{"compound": "melt-quenched amorphous InGaZnO4 (quench rate 3 K/ps)", "system": "O atom (neighbours Ga at 1.80 Å (which has 4 O), Ga at 1.85 Å (4 O), In at 2.16 Å (6 O); 3.65 Å from the defect) at an O vacancy holding one H (charge +1; as H on metal; the missing O was bonded to 1 In, 1 Ga and 2 Zn; nearest metals Zn at 1.8 Å, In at 2.2 Å, Zn at 2.3 Å, Zn at 3.0 Å and Ga at 3.1 Å)", "method": "HSE06 on r2SCAN geometries", "remark": "such values missed their lab check; a learned potential made the glass", "C_Q(¹⁷O) [MHz]": 5.47, "quadrupolar asymmetry parameter ηQ": 0.42}
{"compound": "copper dialuminide", "space_group": "I4/mcm", "system": "isolated 3.11 nm thick (110) slab, 29-layer slab, Al-terminated on both sides, outermost Al–Al interlayer spacing 1.35 Å before relaxation, transport along [1-1-1] at 300 K", "method": "RPBE on rescaled r2SCAN geometries", "remark": "not checked against measurements", "ballistic conductance per unit width at E − EF = -0.2 eV [G₀/nm]": 31.8, "ballistic conductance per unit width at E − EF = -0.1 eV [G₀/nm]": 33.3, "ballistic conductance per unit width at E − EF = +0.1 eV [G₀/nm]": 31.8, "ballistic conductance per unit width at E − EF = +0.2 eV [G₀/nm]": 29.9}
{"compound": "clean Ge(111)-2x2, adatom model", "system": "reaction SiH2Cl2(g) → SiH2Cl* + Cl* (dissociative adsorption; SiH2Cl goes to the Ge rest atom and Cl to the Ge adatom) at an adatom and the nearest rest atom (bare Ge and bare Ge), periodic surface cell, 1.66 nm²", "method": "RPBE//r2SCAN+rVV10", "remark": "not checked against measurements", "E_ads before reaction (negative = bound) [eV]": 0.19, "reaction energy ΔE, separated reactants → product [eV]": -0.29}
{"compound": "Ni5Al3", "space_group": "Cmmm", "system": "aluminum on the nickel site, Wyckoff multiplicity 4, point symmetry 2mm, axes chosen so that b > a", "method": "PBEsol + dilute-defect thermodynamics with r2SCAN vibrations", "remark": "not checked against measurements", "lg cd at thermal equilibrium, 400 °C, stoichiometric material, cd per lattice site": -11.7, "log10 of the equilibrium defect concentration per lattice site at 400 °C with 0.2 at.% excess Al": -10.4, "log10 of the equilibrium defect concentration per lattice site at 400 °C with 0.2 at.% excess Ni": -13.0}
{"compound": "bcc Mo(110)/F/bcc Mo(110) junction with 3.6 F atoms per nm²", "system": "written bottom/top, parallel close-packed rows", "method": "r2SCAN", "remark": "an idealized interface", "net Bader charge of the F normalized to interface area [e/nm²]": -2.8}
{"compound": "deprotonation of [RuO(OH)4] to [RuO3(OH)(H2O)]⁻ and H⁺ in aqueous solution", "method": "ωB97M-V/C-PCM//B3LYP-D4 with no outer waters and a literature proton hydration energy", "remark": "the same calculation in ωB97M-V/SMD missed its lab check", "acid ionization constant (pK_a) at 25 °C": 10.1}
{"compound": "silicon-rich amorphous SiN:H network in which H makes up 13% of the atoms (Si52N56H16 cell)", "system": "reaction Si-N + NH3 → Si-NH2 + H-N of one molecule with one Si-N bond, at one 1.75 Å bond picked for a low transition state, with the attacked Si bonded to 3 N and 1 Si, and the leaving N to 1 H and 2 Si at angles of 109° and 123° to the bond, before the molecule comes", "method": "r2SCAN+rVV10", "remark": "the glass is a bond-switching model", "QTAIM charge of the attacked Si center [e]": 2.72, "q_Bader(leaving N) [e]": -1.97}
{"compound": "Aurivillius-phase SBT", "space_group": "Cmc2_1", "system": "indium substitutional on strontium", "method": "r2SCAN with HSE06 band edges + a polaron self-interaction correction", "remark": "a charge may not be stable; the host's gap is unsure; this method missed its lab check", "trap level Et − Ev (+/0) [eV]": 3.20, "donor ionization energy (+/0) [eV]": 0.56, "acceptor ionization energy (0/−) [eV]": 3.30, "trap depth Ec − Et (0/−) [eV]": 0.47}
{"compound": "bare Ag(111)", "system": "reaction MoO2Cl2 → MoO2Cl* + Cl* (dissociative adsorption), 1.15 nm² cell", "method": "transition-state theory on r2SCAN+rVV10", "remark": "this method missed its lab check on barriers; the saddle may be that of another motion", "common logarithm of the rate constant in s⁻¹ for going from the path's initial state over the barrier at 100 °C": 11.2, "common logarithm of the rate constant in s⁻¹ for going from the path's initial state over the barrier at 200 °C": 11.4, "common logarithm of the rate constant in s⁻¹ for going from the path's initial state over the barrier at 300 °C": 11.6, "common logarithm of the rate constant in s⁻¹ for going from the path's initial state over the barrier at 400 °C": 11.7}
{"compound": "vacant Pd site on the Pd/Si-terminated (11-21) facet of Pd2Si (structure type Fe2P)", "system": "lowest-energy surface reconstruction found within the (1×1) cell", "method": "PBEsol + transition-state theory with r2SCAN vibrations", "remark": "the same calculation in r2SCAN missed its lab check on pure metals' adatoms; the vibrations may not be converged with the k-points; the crystal distorts easily, so it may depend on the cell; may be far off, as the crystal is nearly unstable; the path runs obliquely to this direction", "log₁₀(D∥ / cm² s⁻¹) of the defect at 300 °C, parallel to [11-2]": -12.9, "log10 surface mass diffusivity δD [cm³/s], stoichiometric crystal, [11-2] direction, 100 °C": -35.8, "log10 surface mass diffusivity δD [cm³/s], stoichiometric crystal, [11-2] direction, 300 °C": -26.6, "log10 surface mass diffusivity δD [cm³/s], stoichiometric crystal, [11-2] direction, 400 °C": -24.1}
{"compound": "amorphous indium-zinc oxide (1:5 In:Zn)", "system": "In atom (bonded to 5 O; 2.68 Å from the defect) at interstitial H (charge -1; as H on metal; nearest metals Zn at 1.7 Å, Zn at 1.7 Å, In at 2.7 Å, In at 3.0 Å and Zn at 3.0 Å)", "method": "r2SCAN", "remark": "not checked against measurements; a learned potential made the glass; usually not the lowest form at this charge; without the cell's charged background, about 0.2 eV higher per unit of positive charge; with the core hole its sign may differ", "ΔEB(In 1s, initial state) with respect to the pristine-film In average [eV]": 0.13, "change in the atom's initial-state In 1s binding energy on introducing the defect [eV]": 0.00}
{"compound": "wurtzite Al0.83Sc0.17N with 12.5% Gd on the cation sublattice", "system": "cell and ions relaxed to zero stress, single Al34Sc8Gd6N48 SQS cell", "method": "r2SCAN", "open-circuit LA velocity along c, vL^D [km/s]": 8.08}
{"compound": "the aqueous oxidation of the Si-Si bond of Si(OH)F-Si on an edge of a ten-atom cage cut from silicon and capped with H, as on a (100) face (a cluster model of silicon) by peracetic acid", "system": "3 further explicit waters, etchant at 1 mol/L, multistep oxidation", "method": "PBE0-D3(BJ)/SMD//B3LYP-D4", "remark": "this method missed its lab check", "effective activation Gibbs energy at 25 °C (maximum rise above the lowest preceding minimum, reactants included) [kJ/mol]": 62.0, "log10 of the per-bond transition state theory rate in s⁻¹ at 25 °C in 1 M etchant": 1.9}
{"compound": "gaseous Hf(NH2)(NMe2)", "system": "name: amido(dimethylamido)hafnium", "method": "ωB97M-V without VV10//ωB97X-D3(BJ)", "molecular dipole moment [D]": 1.11}
{"compound": "fluorinated rutile SnO2(110), with 9.3 F per nm²", "system": "ligand transfer F* + AlCl(CH3)2 → CH3* + AlFCl(CH3), which hands CH3 to a top Sn atom (originally bonded to 5 O and 1 F), 1.29 nm² cell", "method": "RPBE//r2SCAN+rVV10", "remark": "not checked against measurements; its electronic state is in doubt; sensitive to the slab's thickness", "E_ads before reaction (negative = bound) [eV]": -1.07}
{"compound": "P substituting for Sc at the Σ3 (112)[1-10] symmetric tilt grain boundary in L12 Al3Sc", "system": "0.61 solutes per nm² of boundary", "method": "r2SCAN + Landauer transport", "remark": "this method missed its lab check on pure metals' clean boundaries; may not be converged", "solute-induced increase in specific grain boundary resistance [fΩ m²]": 0.030, "specific resistance (resistance × area) [fΩ m²]": 1.81, "mean probability of electron backscattering at the interface [%]": 50.5, "area-normalised Landauer conductance, G/A [×10¹⁵ S/m²]": 0.2784}
{"compound": "amorphous mixed oxide of indium, gallium and zinc in the atomic proportions 3:1:1", "system": "O atom (bonded to 4 In; 3.47 Å from the defect) at an O vacancy (charge 0; the missing O was bonded to 2 In and 1 Ga; nearest metals Ga at 1.6 Å, In at 1.9 Å, In at 2.6 Å, In at 3.5 Å and In at 3.7 Å)", "method": "r2SCAN", "remark": "such values missed their lab check; a learned potential made the glass; it may ionize in a larger cell", "C_Q(¹⁷O) [MHz]": 2.55, "quadrupolar asymmetry parameter ηQ": 0.55}
{"compound": "Si(110), with one H on each top Si atom", "system": "reaction Si-H* + HfCl4 → Si-HfCl3* + HCl (ligand exchange on a hydrogen-ended surface), 1.25 nm² cell", "method": "r2SCAN+rVV10", "change in activation energy on including ZPE, with the adsorbed state as the initial state [eV]": -0.04, "ZPE correction to the apparent activation barrier, measured from the separated reactants [eV]": -0.03, "zero-point energy correction to the adsorption energy before reaction [eV]": 0.01, "difference in zero-point energy between the separated products and the separated reactants (products minus reactants) [eV]": -0.04}
{"compound": "transition state for the gas-phase ligand-exchange reaction TaI5 + SiH2Cl2 → TaClI4 + SiH2ClI", "system": "singlet reaction channel", "method": "ωB97X-D3(BJ)", "Si-I distance (forming bond) [Å]": 2.73, "Mayer bond order (MBO) of the Si–I bond being formed": 0.63}
{"compound": "gas-phase O-loss channel [SO2Cl2]⁺ → [SOCl2]⁺ + O", "method": "ωB97M-V//ωB97X-D3(BJ)", "remark": "not checked against measurements", "energy of dissociation at 0 K [eV]": 2.86}
{"compound": "amorphous SiBCN network in which 8% of the atoms are hydrogen (simulation cell Si28B24N54C8H10)", "system": "reaction B-C + H2O → B-OH + H-C of one molecule with one B-C bond, at one 1.55 Å bond taken as typical, where the attacked boron bonds to 2 N and 1 C and the departing carbon to 2 B and 2 Si, making angles of 99°, 111° and 118° with the bond", "method": "r2SCAN+rVV10", "remark": "the glass is a bond-switching model; this glass's gap and easiest reactions may be those of defects", "zero-point energy correction to the pre-reaction complex energy (relative to the free gas and the empty glass) [eV]": 0.09, "ZPE correction to the TS energy (relative to the gas-phase molecule and the empty glass) [eV]": -0.01, "change in zero-point energy on reaction (from the free molecule and the empty glass) [eV]": 0.14}
{"compound": "second transition state in the aqueous cleavage of the Si-H bond of Si(AsH2)(SiH3)(OH)-H (a cluster model of silicon with arsenic) by HF", "system": "3 further explicit waters, etchant at 1 mol/L, associative path; at this point: Si-H breaks and H transfer", "method": "B3LYP-D4/C-PCM", "d(Si–H) for the bond to the leaving group [Å]": 1.767, "magnitude of the unstable-mode frequency [1/cm]": 969}
{"compound": "monoclinic (P21/c) HfO2 with P on 12.5% of the cation sites and compensating vacancies on 3.12% of the cation sites", "system": "stress-free, one quasi-random Hf27P4O64 cell", "method": "r2SCAN+rVV10", "remark": "not checked against measurements", "bulk modulus K (VRH) [GPa]": 181, "G_VRH [GPa]": 77}
{"compound": "wurtzite GaN with Sr on 4.17% of the cation sites and Sn on 4.17% of the cation sites", "system": "stress-free, one quasi-random Ga44Sr2Sn2N48 cell, single domain", "method": "LDA", "remark": "the same calculation in r2SCAN+rVV10 missed its lab check", "piezoelectric coefficient d33 [pm/V]": 3.4, "piezoelectric coefficient d31 [pm/V]": -1.8, "piezoelectric coefficient d15 [pm/V]": -4.1, "effective d33,f of a film clamped by its substrate, along c [pm/V]": 2.41}
{"compound": "fcc Cu/fcc Rh (110) interface", "system": "sequence from the lowest layer up, 9:8 near-coincidence of surface cells, strains within 0.1%, 19° rotation between one crystal's close-packed rows and the next's", "method": "r2SCAN", "remark": "an idealized interface", "bottom Cu net Bader charge per unit interface area [e/nm²]": 1.4, "net Bader charge of the upper Rh normalised to interface area [e/nm²]": -1.4}
{"compound": "gaseous [(GaBr3)2]⁻", "system": "doublet, rearranged, anion of: gallium tribromide dimer", "method": "ωB97X-D3(BJ)", "zero-point energy [eV]": 0.157, "lowest harmonic vibrational frequency [1/cm]": 16, "maximum harmonic vibrational wavenumber [1/cm]": 322}
{"compound": "one In atom on suspended single-layer h-BN with a 21.8° tilt GB made of 5-7 rings, B-B bonded", "method": "r2SCAN+rVV10", "remark": "not checked against measurements", "penetration barrier from above, relative to the landing site [eV]": 6.92, "through-layer migration barrier for an atom landing on the lower face, relative to its landing site [eV]": 6.81}
{"compound": "pristine Cu(100)", "system": "ordered monolayer of the phosphonic acid C6H7O3P (R-PO(OH)2 → RPO3H* + ½ H2, R = phenyl)", "method": "rev-vdW-DF2", "remark": "this kind of calculation missed its lab check; at one density or more, a proton has passed between the heads, so the equation gives their average form", "SAM packing density with the lowest energy per adsorbate (3.94 vs 4.51 vs 5.26) [molecules/nm²]": 3.94}
{"compound": "layer of atomic O on the Al-terminated Al3Ta(110) surface", "system": "O coverage of 4.3 atoms/nm²", "method": "rev-vdW-DF2", "remark": "this method missed its lab check on pure metals", "mean adsorption energy per O atom (O taken from gaseous H2O minus H2, negative if exothermic) [eV]": -1.76}
{"compound": "an O vacancy near the interface of Hf0.5Zr0.5O2/SiO2 on Si(001)", "system": "2.2 Å into the amorphous SiO2 from interface 1, the upper (001) face of Si against SiO2, at a site bonded to 2 Si, Fermi level at the VBM of Si, against O2 molecules", "method": "r2SCAN", "remark": "one site in one model; not checked against measurements", "formation energy of the 0 charge state [eV]": 5.61}
{"compound": "densified form of amorphous SiO2", "system": "one N2 molecule", "method": "transition-state theory on rev-vdW-DF2 on r2SCAN+rVV10 geometries", "remark": "not checked against measurements; the glass is a bond-switching model; uncertain by an order of magnitude or more; a real film may be far more permeable", "log10 permeability in mol/(m s Pa) at 25 °C (dilute-gas limit, median of 5 cells)": -52.1, "log10 permeability in mol/(m s Pa) at 200 °C (dilute-gas limit, median of 5 cells)": -38.6, "log10 permeability in mol/(m s Pa) at 400 °C (dilute-gas limit, median of 5 cells)": -31.7, "log10 permeability in mol/(m s Pa) at 900 °C (dilute-gas limit, median of 5 cells)": -24.7}
{"compound": "the gas-phase dissociative electron attachment e⁻ + TiCl4(SMe2) → TiCl4⁻ + Me2S", "method": "B2GP-PLYP-D3(BJ)//ωB97X-D3(BJ)", "remark": "not checked against measurements", "thermodynamic threshold (T = 0 K) [eV]": -2.04}